Q: What does transition-state theory on r2SCAN+rVV10 (no better than guessing on published processes) give for the initial uptake of bis(cyclopentadienyl)dihydridomolybdenum with no inhibitor on clean cobalt (0001) versus OH-terminated amorphous SiO₂ (4.1 OH/nm²) (precursor partial pressure 10 Pa) (remark: this method missed its lab check on sticking probabilities; first steps on ideal surfaces, not a film's selectivity; one patch of a glass that a learned potential made; the limits are for a further step that takes 1 s or no time; the slab has a lower form; this approach missed its lab check on selectivity; uptake on Co(0001) may be too high; uptake on SiO2 may be too high)?
A: The minimum log10 ratio of the uptake rate on Co(0001) to that on SiO₂ at 150 °C is 0.0, the minimum log10 ratio of the uptake rate on Co(0001) to that on SiO₂ at 250 °C is 4.7, the orders of magnitude by which uptake on Co(0001) is faster than on SiO₂ at 150 °C, upper limit is 7.5 and the orders of magnitude by which uptake on Co(0001) is faster than on SiO₂ at 250 °C, upper limit is 6.9.